Simulation summary

RbMgBr3 (space group P63/mmc)
functional: r2SCAN, of the electrons alone, at long wavelengths
Δn: 0.013
n: 1.711

TlLaSiS4 (space group P21)
functional: r2SCAN meta-GGA
atomic volume: 26.3 A^3/atom

RbSbO3 (space group Pm-3m)
functional: HSE06 hybrid DFT
density: 6.58 g cm⁻³

α-Na2S2 (space group P-62m)
functional: r2SCAN meta-GGA
enthalpy of formation: -1.00 eV/atom
experiment: formation enthalpy = -94.9 kcal/mol (298 K)